Simulation summary

Calculations on a N atom occupying a C lattice site paired with a P atom occupying a C lattice site in 4H-carborundum in P63mc (lowest formation energy configuration for each q) with HSE (remark: not checked against measurements) yield a lowest principal value of the defect elastic dipole, q = +1, Fermi energy at the valence-band maximum (expansion positive) of 11.2 eV, an intermediate principal component of the defect elastic dipole in charge state +1, Fermi energy at the valence-band maximum, positive for a defect that expands the host of 13.4 eV and a largest elastic dipole eigenvalue at charge +1, Fermi energy at the valence-band maximum (positive if the lattice expands) of 16.7 eV.
With r²SCAN, we obtain for a Cd atom occupying a Ga lattice site paired with a F atom occupying a N lattice site in hexagonal gallium mononitride (lowest formation energy configuration for each q) (remark: not checked against measurements) a lowest principal value of the defect elastic dipole, q = +1, Fermi energy at the valence-band maximum (expansion positive) of 12.9 eV, an intermediate principal component of the defect elastic dipole in charge state +1, Fermi energy at the valence-band maximum, positive for a defect that expands the host of 15.6 eV and a largest elastic dipole eigenvalue at charge +1, Fermi energy at the valence-band maximum (positive if the lattice expands) of 17.0 eV.